Simulation summary

Fe6CoPt [R-3m] was studied in r²SCAN, where its density of states at the Fermi energy including spin-orbit interaction equals 0.40 per eV per atom and its SOC-corrected cohesive energy equals 4.83 eV per atom.
Within HSE06, triclinic C10H9BrCuNS [P-1] is found to have a theoretical E_g of 3.20 eV.